When a neutral Sn vacancy in Y2MnSnO6 (space group R3) (40-atom cell, from the pure elements) is calculated with PBEsol, the defect formation energy is 0.7 eV.